First-principles data

r2SCAN+rVV10 run on YSc3Te6 in P21/m finished: electron DOS effective mass = 1.5 m0, effective density of states in the conduction band at 300 K = 4.4e+19 cm^-3, splitting between the lowest and second-lowest conduction bands = 0.16 eV, hole mass = 0.53 m0, m_dh* = 1.1 m0, N_V (300 K) = 2.8e+19 cm^-3
r2SCAN+rVV10 run on orthorhombic ordered Cd0.25Zn0.75Se in Amm2 finished: electron DOS effective mass = 0.12 m0, effective density of states in the conduction band at 300 K = 1e+18 cm^-3, splitting between the lowest and second-lowest conduction bands = 1.30 eV, hole mass = 0.61 m0, m_dh* = 0.91 m0, N_V (300 K) = 2.2e+19 cm^-3
r2SCAN+U run on monoclinic BaSrInWO6 in C2/c finished: electron DOS effective mass = 4.0 m0, effective density of states in the conduction band at 300 K = 2e+20 cm^-3, energy difference from the first conduction band to the next with the same spin = 0.12 eV, hole mass = 7.7 m0, m_dh* = 6.9 m0, N_V (300 K) = 4.6e+20 cm^-3
r2SCAN+U run on orthorhombic NiCoF4 in Cmmm finished: electron DOS effective mass = 15 m0, effective density of states in the conduction band at 300 K = 1.4e+21 cm^-3, energy difference from the first conduction band to the next with the same spin = 0.39 eV, exchange splitting between the conduction band minima of the two spin channels = 0.02 eV, hole mass = 14 m0, m_dh* = 18 m0
r2SCAN+rVV10 run on monoclinic C7H5N in Pc finished: electron DOS effective mass = 2.4 m0, effective density of states in the conduction band at 300 K = 9.5e+19 cm^-3, splitting between the lowest and second-lowest conduction bands = 0.10 eV, hole mass = 13 m0, m_dh* = 14 m0, N_V (300 K) = 1.3e+21 cm^-3
r2SCAN+rVV10 run on monoclinic Rb3NdTb2S6 in C2/m finished: electron DOS effective mass = 1.3 m0, effective density of states in the conduction band at 300 K = 3.9e+19 cm^-3, splitting between the lowest and second-lowest conduction bands = 0.39 eV, hole mass = 0.89 m0, m_dh* = 1.8 m0, N_V (300 K) = 5.9e+19 cm^-3
r2SCAN+rVV10 run on hexagonal Ba(SH)I in P63mc finished: electron DOS effective mass = 1.7 m0, effective density of states in the conduction band at 300 K = 5.8e+19 cm^-3, splitting between the lowest and second-lowest conduction bands = 0.78 eV, hole mass = 3.9 m0, m_dh* = 13 m0, N_V (300 K) = 1.2e+21 cm^-3
r2SCAN+U+rVV10 run on trigonal TlNiIrCl6 in P312 finished: electron DOS effective mass = 12 m0, effective density of states in the conduction band at 300 K = 1e+21 cm^-3, energy difference from the first conduction band to the next with the same spin = 0.01 eV, hole mass = 3.6 m0, m_dh* = 9.7 m0, N_V (300 K) = 7.6e+20 cm^-3